At the PBE0 level, a hydrogen interstitial paired with a vacancy on the zirconium sublattice in HfO4Zr (Pc) (long-range-ordered alloy) (remark: the host may rearrange around v_Zr–H_i(+1); the host may rearrange around v_Zr–H_i(0)) shows a transition level above valence band (+1/0) of 1.69 eV.
At the HSE06 hybrid DFT level, a vacancy on the arsenic sublattice in AsOYZn (P4/nmm) (remark: further charges may be stable) shows a transition level above valence band (+1/-1) of 1.20 eV, a transition level below conduction band (+1/-1) of 0.60 eV, a transition level above valence band (-1/-2) of 1.39 eV, a transition level below conduction band (-1/-2) of 0.40 eV, a transition level above valence band (-2/-3) of 1.47 eV and a transition level below conduction band (-2/-3) of 0.32 eV.
According to HSE06 hybrid DFT, a hydrogen interstitial in double perovskite Ca2INaO6 has a transition level above valence band (+1/-1) of 3.47 eV and a transition level below conduction band (+1/-1) of 1.42 eV.
According to PBE0, a substitutional lanthanum impurity at the hafnium site paired with a substitutional fluorine impurity at the oxygen site in monoclinic HfO2 (remark: the host may rearrange around F_O–La_Hf(+2)) has a transition level above valence band (+2/+1) of 0.61 eV.
According to r2SCAN meta-GGA, Ge on Al's site next to Li on Al's site in wurtzite AlN (P63mc) (remark: at or just beyond a band edge in HSE06) has a transition level above valence band (-1/-3) of 5.05 eV.
According to r²SCAN with HSE06 band edges, a substitutional promethium impurity at the sodium site in BKNa2O3 (Pmmn) (remark: further charges may be stable) has an emission width at 300 K (hole capture at charge +1) of 0.64 eV.
At the HSE06 hybrid DFT level, the potassium self-interstitial in AuK5P2 (P6_3/mmc) shows a transition level above valence band (+1/0) of 1.19 eV and a transition level below conduction band (+1/0) of 0.04 eV.
According to HSE06 hybrid DFT, a random alloy of AlSb0.636As0.364 (F-43m) has a calculated band gap with spin-orbit coupling of 1.59 eV and a calculated gap bowing of 0.65 eV.
According to r²SCAN with HSE06 band edges, a substitutional lithium impurity at the cadmium site in CdCl8Na6 (Fm-3m) (at the chemical potential limit most favorable to the defect) has a formation energy with Fermi level at valence band top (charge +1) of 2.22 eV, a formation energy with Fermi level at valence band top (charge 0) of 2.46 eV and a formation energy with Fermi level at valence band top (charge -1) of 3.36 eV.
At the r2SCAN meta-GGA level, a neutral vacancy on the beryllium sublattice in AsBePSn (I2_12_12_1) (Be-rich conditions) shows a formation energy of 3.0 eV.
At the r2SCAN meta-GGA level, the (001) surface plane of Cd2OS (I-42d) (terminated by a half layer of Cd, with OS beneath) shows an outer atoms move out from slab middle (Cd) of -0.95 Å.
According to r2SCAN meta-GGA, the (100) surface of FeSbS (P21/c) (ending in Sb over Fe) has a surface energy of 1.1 J/m2.